{"formula": "orthorhombic ZnAl3SiN5", "sg": "No. 17", "xc": "r2SCAN meta-GGA", "magnetic moment [μB/atom]": 0.00}